With r2SCAN+rVV10, we obtain for the Al(111)/w-Al0.67Sc0.33N(0001)/Al(111) capacitor in short circuit (8 cation planes thick, ordered alloy with zigzag chains of the rarer cation, fcc Al strained to fit the film, abrupt single-domain model, polarized from bottom to top, with one N moved from the film's outermost layer into the electrode at the bottom interface, one per 55 Å², neutral cell) (remark: not checked against measurements; an electrode reconstructed) an energy to move that N into the electrode of 1.77 eV, a number of electrons that the defect gives the bottom electrode's own atoms (Bader) of -1.69, a number of electrons that the defect gives the top electrode's own atoms (Bader) of 0.04, a Bader charge of the moved N of -2.45 e and a depth of the moved N past the electrode's first metal plane of 0.55 Å.